Calculated properties

At the PBE level, ordered W0.75Mo0.25O3 (space group P4) (-3% biaxial strain parallel to (001)) (remark: doubtful) shows an electron effective mass of 0.27 electron masses.